Simulation summary

- Th2SnSe5 (Amm2, orthorhombic): r2SCAN+rVV10 net magnetic moment 0.00 μB/atom
- CsFe2O3F (P6_322, hexagonal): r2SCAN net magnetic moment 0.00 μB/atom